First-principles data

According to r2SCAN, BeSiP₂ (space group Amm2) has a calculated density of 2.462 g/cm3, a mean nearest-neighbour distance of 2.181 angstrom, a unit-cell edge length a of 7.239 angstrom, a b of 7.234 angstrom, a c lattice constant of 10.20 angstrom and an average P-site bond length (4 nearest neighbors) of 2.219 angstrom. According to r2SCAN, SnAg₃Au₃In₅ (space group P3m1) has a calculated density of 9.793 g/cm3, a mean nearest-neighbour distance of 2.895 angstrom and an average Sn-site bond length (15 nearest neighbors) of 3.301 angstrom.